DFT results

Q: What does r2SCAN+rVV10 give for tetragonal HfTe$_4$ in No. 124?
A: The net moment is 0.00 μB per atom.

Q: What does r2SCAN+rVV10 give for monoclinic NaSrPS$_4$ in No. 11?
A: The energy of formation is -1.28 eV per atom.